formula & space group & system & method & result & measured \\
\hline
alpha-oxygen & C2/m & at 1.5 GPa & HSE06+D3 & cell volume per atom 15.6 Å³ per atom & - \\
GaAsSiSe & P3m1 & - & LDA & calculated band-gap energy 0.29 eV & - \\
calcium metaniobate & C2/m & +1% biaxial strain in the (001) plane, other dimensions held & r2SCAN+D3(BJ)-ATM & average high-frequency dielectric constant 3.935; zero-frequency electronic refractive index (directional average) 1.984 & CaNb2O6 (fersmite, Pbcn): refractive index 2.07 (at 589 nm, least principal value, natural mineral, about 6 wt% rare-earth oxides and 2 wt% TiO2) \\
Li$_3$H$_2$At & I4/mmm & - & r2SCAN & average high-frequency dielectric constant 4.431; zero-frequency electronic refractive index (directional average) 2.105; birefringence Δn (n$_e$ − n$_o$) 0.028 & - \\